Computed values

r2SCAN+rVV10 predicts that CaScInCl6 in P-31c has a Sc–Cl nearest-neighbor distance of 2.50 Å, a Ca–Cl nearest-neighbor distance of 2.72 Å and an In–Cl nearest-neighbor distance of 3.12 Å. r2SCAN meta-GGA predicts that MoMn4SiC in Cmc2_1 has a total magnetic moment per atom of 0.29 μ_B/atom. r2SCAN meta-GGA predicts that Cs3PuO4(OH)2·3H2O in C2/c has a magnetization of 0.040 T. r2SCAN meta-GGA predicts that Re2C in P6_3/mmc has a Re–C nearest-neighbor distance of 2.16 Å. r2SCAN+rVV10 gives ordered Hg0.5Cd0.5S in Pmn2_1 an elastic stiffness C11 of 83.1 GPa, an elastic stiffness C12 of 55.2 GPa, an elastic stiffness C13 of 48.2 GPa, an elastic stiffness C22 of 81.4 GPa, an elastic stiffness C23 of 47.2 GPa and an elastic stiffness C33 of 93.8 GPa. r2SCAN+rVV10 predicts that ZnMoTeO6 in P2_12_12 has a hole eff. mass (c direction) of 2.8 m_0, a hole effective mass along the b axis of 4.0 m_0 and a hole effective mass along [100] of 10 m_0. r2SCAN+rVV10 shifted to the HSE06 gap predicts that C16H18O3 in P21 has a photon energy at which the direct absorption coefficient reaches 1 μm⁻¹ of 3.45 eV, a theoretical absorption threshold measured from the band-gap energy of 0.04 eV, a photon energy at which the direct absorption coefficient reaches 10 μm⁻¹ of 3.51 eV, a direct absorption coefficient at 589 nm of 0.00 per μm and a limiting efficiency of a 0.5-micrometre-thick solar cell based on the direct absorption spectrum of 1.4 %. r2SCAN+rVV10 gives C9H16N2O4S in P21 a mean atoms-in-molecules (AIM) basin volume for C of 7.7 Å³, a mean atoms-in-molecules (AIM) basin volume for H of 5.2 Å³, a mean atoms-in-molecules (AIM) basin volume for O of 18.3 Å³, a mean atoms-in-molecules (AIM) basin volume for N of 14.4 Å³ and a mean atoms-in-molecules (AIM) basin volume for S of 7.8 Å³. r2SCAN meta-GGA gives LiCaPt2Si2 in P-3m1 a η of the EFG at Si of 0.00. r2SCAN meta-GGA predicts that Pd5InP in P4/mmm has a G-modulus of 59.8 GPa, a Young's modulus of 161 GPa, a Poisson coefficient of 0.34, a D_calc of 10.4 g/cm3, a bulk modulus −V(∂P/∂V) of 171 GPa and a universal anisotropic index of 0.79. r2SCAN meta-GGA predicts that LaThNi2 in P2_1/m has a density of states at the Fermi level with spin-orbit coupling of 0.76 per eV per atom. r2SCAN meta-GGA gives Pd4Cu2Ag in R-3m an elastic stiffness C11 of 239 GPa, an elastic stiffness C12 of 131 GPa, an elastic stiffness C13 of 117 GPa, an elastic stiffness C33 of 263 GPa, an elastic stiffness C44 of 40.3 GPa and an elastic stiffness C14 of 1.5 GPa. r2SCAN meta-GGA predicts that PrFe4Sb12 in Im-3 has a mean atoms-in-molecules (AIM) basin volume for Pr of 21.8 Å³, a mean atoms-in-molecules (AIM) basin volume for Fe of 13.4 Å³ and a mean atoms-in-molecules (AIM) basin volume for Sb of 25.9 Å³. r2SCAN meta-GGA gives ScRuCuGa in F-43m a plasma energy ħω_p of 5.47 eV, a Fermi-surface rms average of v_F of 5.70 ×10⁵ m/s and a resistivity–mean free path product (ρλ) of 9.48 ×10⁻¹⁶ Ω m². HSE06 hybrid DFT gives Cu3MoO3F3 in R3 a theoretical E_g^dir of 1.91 eV and a theoretical electronic band gap E_g with SOC included of 1.80 eV. r2SCAN+rVV10 predicts that RbNa2Sn2I7 in Imm2 has a heat of formation of -1.01 eV/atom.